Ru diffusion along the coincidence interface of Cu(111) with N-terminated WC-type TaN(0001), matched at 4:3 surface cells, rotated by 30°, TaN strained by -0.6% and -0.6% / PBEsol (remark: the same calculation in r2SCAN missed its lab check; an idealized interface) / sum of migration energy along [-101] and any defect formation energy 1.91 eV / sum of migration energy along [1-21] and any defect formation energy 1.91 eV / activation energy in the easiest direction minus the bulk value -0.65 eV / E<sub>a</sub>,gb(min) − E<sub>a</sub>,bulk + ΔE<sub>seg</sub> -0.96 eV
bare germanium (001) wafer surface, 2×1 reconstructed, reaction SiH3CH3(g) → SiH3* + CH3* (dissociative adsorption; the two halves go to neighbouring atoms of two dimers in one row) at whichever two nearby dimer atoms give the lowest path (bare Ge and bare Ge), 2.56 nm² cell / r²SCAN+rVV10 (remark: not checked against measurements) / adsorption energy before reaction (negative if bound) -0.52 eV / reaction energy relative to the separated reactants -1.21 eV / ΔE<sub>rxn</sub> from the separated reactants to the product, at the most favourable site found -1.45 eV
non-crystalline SiOₓ of composition x = 1.75 (Si<sub>40</sub>O<sub>70</sub> cell), one HF molecule, at one cell's lowest site, centred 2.61 Å from the nearest atom of the undisturbed glass, closest contact H to O 1.67 Å, at rest / r²SCAN+rVV10 (remark: the glass is a bond-switching model) / harmonic vibrational frequency of the guest's highest mode with the glass atoms frozen 3470 cm^-1 / guest harm. vib. freq. (2nd highest, glass fixed) 740 cm^-1 / 3rd highest harmonic normal-mode frequency of the gas species with the glass network fixed 700 cm^-1 / guest harm. vib. freq. (4th highest, glass fixed) 210 cm^-1 / guest harm. vib. freq. (5th highest, glass fixed) 100 cm^-1 / guest harm. vib. freq. (6th highest, glass fixed) 90 cm^-1
zincblende GaSb (F-43m, No. 216), Br<sub>Sb</sub> defect / r²SCAN+rVV10 / Bader charge of the Br atom in charge state +2 -0.58 e / Bader charge of the Br atom in charge state +1 -0.57 e / Bader charge of the Br atom in charge state 0 -0.57 e
wurtzite InN (P6<sub>3</sub>mc, No. 186), Re<sub>In</sub> defect / DD-RSH-CAM (remark: a further charge may be stable; this method missed its lab check) / most positive thermodynamically stable charge state 4 e / lowest stable charge state q 0.00 e
Zn<sub>2</sub>SnO<sub>4</sub> (P<sub>4122</sub>) containing 7.7×10²⁰ cm⁻³ substitutional Mo on Zn sites (3.12% site fraction), periodic array of neutral dopants, site beside 6 O, at the undoped r2SCAN lattice, no spin-orbit coupling / r²SCAN (remark: not checked against measurements) / scattering potential of the dopant for conduction electrons (product of cell volume and r.m.s. matrix element, wave vector change 0.63 Å⁻¹, 1.11 eV from the band edge) 16 eV Å³
bare W(110) surface, reaction F* + SiMe3* → SiMe3F (ligand's removal by a reducing agent's fragment; following SiMe3F → SiMe3* + F*; the grafted Si is bonded to three W of the surface), 1.13 nm² cell / rev-vdW-DF2//r²SCAN+rVV10 (remark: not checked against measurements) / activation energy 0.75 eV
Hf<sub>0.5</sub>Zr<sub>0.5</sub>O<sub>2</sub>(100) thin-film capacitor (tetragonal P42/nmc phase, Ni(001) electrodes, short-circuited), 8 cation planes thick, ordered alloy, clamped to the polar phase's lattice, pseudocubic indices, fourfold axis in the plane along the polar phase's long axis, fcc Ni strained to fit the film, abrupt single-domain model / PBEsol with a finer k-mesh on r²SCAN+rVV10 geometries (remark: the same calculation in HSE06 missed its lab check) / Schottky barrier for electrons, averaged over the two electrodes 1.05 eV / average p-type Schottky barrier height of the two interfaces 3.21 eV
C diffusion into the Ni/Si-terminated NiSi(010) surface, axes b < a < c, 1.7 C atoms/nm², from its most stable site on the surface to that up to 2.15 Å deep / BEEF-vdW + harmonic transition-state theory on rescaled rev-vdW-DF2 geometries and vibrations (remark: not checked against measurements; the saddle leads to a state with a displaced host atom) / decimal logarithm of the rate constant k in reciprocal seconds at 200 °C -1.4 / decimal logarithm of the rate constant k in reciprocal seconds at 300 °C 1.1 / decimal logarithm of the rate constant k in reciprocal seconds at 400 °C 2.9
Cu (Fm-3m, No. 225), ordered alloy with germanium at a site fraction x = 1/16 on the copper sublattice, neutral Cu15Ge cell of symmetry Im-3m, in tension along [110], other stresses relaxed / r²SCAN (remark: not checked against measurements; earlier instabilities weren't tested) / ideal tensile strength (ITS, first local maximum in true stress) 4.87 GPa / nominal tensile strain at the stress maximum 7.5 % / Δσ<sub>ideal</sub>/σ<sub>ideal</sub>(pure host) -10.4 %
amorphous SiO<sub>2</sub> slab bearing 4.1 OH per square nanometer of surface, band of the Si-O stretch of OH bonded to Si (mixed with the motion of the slab's own bonds; bend of OH bonded to Si; the higher in wavenumber of 2 such; one mode per cell) at the reacting site after the step O-H* + O-SiH3* → (O)2SiH2* + H2 (earlier: SiH3(NiPr2) binds at O-H and loses NiPr2 as HNiPr2), 1.5 nm² cell / r²SCAN+rVV10 (remark: one small patch, and a learned potential made the glass; the product may have lower forms) / fraction of the band's vibrational character from the assigned motion 54 %
amorphous-phase WO<sub>3</sub>, reaction W-O + H2S → W-SH + H-O of one molecule with one W-O bond, at one 2.02 Å bond picked as typical, with the attacked W bonded to 5 O, and the leaving O to 2 W at an angle of 170° to the bond / rev-vdW-DF2 on r²SCAN+rVV10 geometries (remark: barely checked against measurements; a learned potential made the glass; its cells are open ones, with large voids; probably about 0.2 eV too low, to judge by coupled cluster on molecules; the search is unsure in glasses with a metal; the attacked bond doesn't fully break) / E(TS) − E(free molecule) − E(empty glass) 0.52 eV
HfO<sub>2</sub>(-111) (monoclinic), bare slab with 10.7 HBr per nm² added, recoil ejection of H3O from the surface, kick along the outward normal to the group H3O as a whole, which has no covalent bonds to the surface and whose O lies 1.57 Å below the highest atom, 1.31 nm² cell at 0 K, one trajectory after a recoil of 6.125 eV / r²SCAN molecular dynamics / normal translational energy of H<sub>3</sub>O at t = 6.71 fs 5.86 eV / normal translational energy of H<sub>3</sub>O at t = 13.71 fs 5.33 eV / normal translational energy of H<sub>3</sub>O at t = 20.67 fs 4.99 eV / normal translational energy of H<sub>3</sub>O at t = 27.59 fs 4.75 eV / normal translational energy of H<sub>3</sub>O at t = 34.38 fs 4.43 eV / normal translational energy of H<sub>3</sub>O at t = 42.41 fs 4.02 eV
amorphous oxide with a metal composition of In:Ga:Zn = 1:1:2, O atom (neighbours Zn at 1.93 Å (which has 4 O), Zn at 1.96 Å (4 O), In at 2.03 Å (5 O); 3.91 Å from the defect) at an O vacancy holding one H (charge +1; as H on metal; the missing O was bonded to 1 In and 2 Zn; nearest metals Zn at 1.9 Å, Zn at 1.9 Å, In at 2.8 Å, Ga at 3.2 Å and Ga at 3.4 Å) / r²SCAN (remark: such values missed their lab check; a learned potential made the glass) / C_Q (e²qQ/h) of ¹⁷O 4.81 MHz / η<sub>Q</sub> 0.58
bare Mo(110) surface, band of the symmetric Mo-O stretch of O bonded to C and two Mo (mixed with the Mo-C stretch of C bonded to Co, three Mo and O; one mode per cell) at the reacting site after the step CoCp(CO)2 → Co(C5H5)(CO)* + CO*, 1.1 nm² cell / rev-vdW-DF2 (remark: not checked against measurements; the product may have lower forms) / I<sub>IR</sub> per cell (E ⊥ surface) 0.5 km/mol
clean Ge(001)-2×1, reaction SiHCl3(g) → SiCl3* + H* (dissociative adsorption; SiCl3 goes to the Sn atom and H to the Ge atom) at neighbouring atoms of two dimers in one row (bare Ge and bare Sn), 2.56 nm² cell / r²SCAN+rVV10 / Si–Sn distance for the bond formed in the reaction, in the product 2.56 Å / H–Ge distance for the bond formed in the reaction, in the product 1.54 Å
polar Pca2_1 Hf<sub>0.5</sub>Zr<sub>0.5</sub>O<sub>2</sub>(001) slab between the O faces of two IrO<sub>2</sub>(100) electrodes shorted together, 10 cation planes thick, ordered alloy, rutile IrO2 strained to fit the film, abrupt single-domain model, polarization counted from cubic fluorite / spin-polarized r²SCAN+rVV10 on geometries relaxed without spin (remark: the same calculation in HSE06 missed its lab check; the film became distorted at an interface) / φ<sub>Bn</sub> at the interface where P points from the electrode into the film 3.64 eV / electron Schottky barrier height with polarization pointing toward the interface 1.61 eV / p-type SBH (polarization away from the interface) 0.95 eV / p-type Schottky barrier with polarisation pointing towards the interface 2.97 eV
CH<sub>3</sub>CH<sub>2</sub>CH<sub>2</sub>* → CH<sub>3</sub>CH<sub>2</sub>CH* + H* on Rh(100) / RPBE//rev-vdW-DF2 / activation energy from the adsorbed reactant 0.31 eV
V_O defect in the interface region of a-ZrO<sub>2</sub> on a-SiO<sub>2</sub>, 5.7 Å into the amorphous ZrO2 from interface 2, at a site bonded to 3 Zr / r²SCAN (remark: one site in one model; the glass itself may hold the carrier; the same calculation in HSE06 missed its lab check) / defect level (0/-1) above E<sub>V</sub> of a-ZrO<sub>2</sub> 3.81 eV / defect level (-1/-2) above E<sub>V</sub> of a-ZrO<sub>2</sub> 3.96 eV
TiN(100) (clean surface), N atom (bonded to 2 C and Si, and to Ti of the surface) of intact adsorbed SiH3(NMe2), coverage 0.86 per nm² / r²SCAN ΔSCF on r²SCAN+rVV10 geometries (remark: its lab check passed, but had no case like this) / N 1s CLS in the initial-state approximation, relative to the substrate peak 1.23 eV
amorphous oxide with a metal composition of In:Ga:Zn = 2:1:1, In atom (bonded to 5 O; 3.88 Å from the defect) at an O vacancy holding one H (charge +1; as H on metal; the missing O was bonded to 1 In, 2 Ga and 1 Zn; nearest metals Ga at 1.8 Å, Zn at 1.8 Å, In at 2.2 Å, Ga at 2.9 Å and In at 3.7 Å) / r²SCAN (remark: such values missed their lab check, which had only other elements; a learned potential made the glass) / nuclear quadrupole interaction constant C_Q(¹¹⁵In) -221 MHz / η<sub>Q</sub> 0.49
initially bare α-Al2O3(1-102), after adsorbing 4.1 HF per nm², removal of one surface atom as H2O(g), 1.22 nm² cell / rev-vdW-DF2//r²SCAN+rVV10 (remark: not checked against measurements; an upper bound) / ΔE<sub>rem</sub> (minimum over sites found, any ligands supplied by the surface) 2.39 eV
Ir(111), with a quarter layer of O in fcc hollows (2×2), surface O atom (bonded to 3 Ir, and to Ga of the adsorbate; 0.1 Å above the adsorbate-free surface's top heavy atom) beside intact adsorbed GaCl3, coverage 0.98 per nm² / r²SCAN on r²SCAN+rVV10 geometries (remark: at best metastable, as a reacted form is lower) / ground-state Bader charge of O -1.02 e / net Bader charge of the core-ionized oxygen atom, core-hole charge included -0.73 e
TiSi<sub>2</sub> (Cmcm, No. 63), Mo solute, rich limits set by the pure elements or spontaneous vacancies, ignoring other compounds / r²SCAN (remark: not checked against measurements) / equilibrium interstitial diffusion activation energy Q in the Ti-rich limit, measured from its lowest-energy site 5.25 eV / equilibrium interstitial diffusion activation energy Q in the Si-rich limit, measured from its lowest-energy site 6.17 eV
a-In-Zn-O (cation ratio In:Zn = 1:1), metal with a share of the trapped electrons at interstitial H (charge -1; with two electrons trapped on metals) / LAK on r²SCAN geometries (remark: such values missed their lab check, which had only other elements; a learned potential made the glass; most sites may ionize in a larger cell; some sites aren't minima in HSE06; most sites include a lasting rearrangement of the glass; most sites are probably less stable than at charge +1) / ¹¹⁵In C_Q magnitude (mean of the 7 sites with 5 O neighbors) 243 MHz
amorphous oxide with a metal composition of In:Ga:Zn = 1:3:2, O atom (bonded to 1 In and 2 Ga; 2.83 Å from the defect) at an O vacancy (charge +2; the missing O was bonded to 3 Ga and 1 Zn; nearest metals Ga at 2.1 Å, Ga at 2.3 Å, Ga at 2.3 Å, Zn at 2.4 Å and Ga at 3.0 Å) / HSE06 on r²SCAN geometries (remark: such values missed their lab check; a learned potential made the glass) / C_Q (e²qQ/h) of ¹⁷O 5.77 MHz
carbon-doped oxide (SiCOH) with one CH3 for every three Si (amorphous Si<sub>30</sub>C<sub>10</sub>O<sub>55</sub>H<sub>30</sub> model), reaction Si-O + HBr → Si-Br + H-O of one molecule with one Si-O bond, at one 1.62 Å bond picked for a low transition state, with the attacked Si bonded to 4 O, and the leaving O to 2 Si at an angle of 122° to the bond / rev-vdW-DF2 on r²SCAN+rVV10 geometries (remark: the same calculation in r2SCAN+rVV10 missed its lab check on reaction energies; the glass is a bond-switching model; the attacked bond doesn't fully break) / net reaction energy E<sub>rxn</sub> (reference: molecule in vacuum and empty glass matrix, negative values favorable) 0.37 eV
amorphous oxide with a metal composition of In:Ga:Zn = 1:4:1, O atom (of a hydroxyl; neighbours Ga at 1.91 Å (which has 4 O), Ga at 1.93 Å (5 O); H at 0.983 Å; 0.98 Å from the defect) at interstitial H (charge +1; as a hydroxyl; nearest metals Ga at 2.4 Å, Ga at 2.4 Å, Ga at 2.8 Å, Zn at 2.9 Å and Ga at 3.0 Å), 1 eV broadening, energy scale calibrated to ZnO's measured peak / r²SCAN with a full core hole (remark: such values missed their lab check; a learned potential made the glass) / leading-edge position of the O K-edge XAS at σ<sub>abs</sub> = 0.25 Mb 534.38 eV / centroid energy of the O K-edge absorption spectrum between 528 and 548 eV 539.63 eV / oxygen K-shell absorption peak energy E<sub>p</sub> (only peak) 537.8 eV
amorphous oxide with a metal composition of In:Ga:Zn = 2:1:2, O atom (bonded to 1 In and 2 Ga; 4.00 Å from the defect) at interstitial H (charge -1; as H on metal; nearest metals Zn at 1.6 Å, Ga at 2.9 Å, In at 3.0 Å, Zn at 3.0 Å and In at 3.5 Å) / HSE06 on r²SCAN geometries (remark: such values missed their lab check; a learned potential made the glass; usually not the lowest form at this charge) / C_Q (e²qQ/h) of ¹⁷O 5.20 MHz
gaseous YH(NMe2)2, name: bis(dimethylamido)hydridoyttrium / G0W0@ωB97X-D3(BJ)//ωB97X-D3(BJ) (remark: not checked against measurements) / BE of occupied level 13 (levels counted from the highest, degeneracies grouped) 31.7 eV
In on Si's site with added H near the interface of pseudomorphic Si0.75Ge0.25 on Si(001), 3.4 Å into the Si0.75Ge0.25 from interface 1 / r²SCAN (remark: one site in one model; not checked against measurements) / binding energy (BE) relative to gas-phase atomic H (E<sub>F</sub> − E<sub>VBM</sub> = 0 in Si<sub>0.75</sub>Ge<sub>0.25</sub>, positive means bound) 2.03 eV / energy released on binding a free H atom with the Fermi level in the middle of the Si<sub>0.75</sub>Ge<sub>0.25</sub> band gap 1.75 eV / binding energy with respect to free atomic hydrogen for a Fermi level at the Si<sub>0.75</sub>Ge<sub>0.25</sub> conduction-band edge (positive means favourable) 1.46 eV
substitutional As on a Si site at the tetragonal MoSi<sub>2</sub>(110)/bilayer-graphene coincidence interface, most stable site, one solute atom per 0.71 nm², matched at 4:13 surface cells, rotated by 13.9°, graphene strained by 2.1% and 1.8% / r²SCAN+rVV10 (remark: an idealized interface, with no sites tried inside the graphene) / minimum As-Si distance from the solute 2.59 Å / minimum As-Mo distance from the solute 2.62 Å / minimum As-C distance from the solute 3.13 Å / Bader charge of the As solute -0.47 e / Voronoi cell volume of the As solute 17.4 Å^3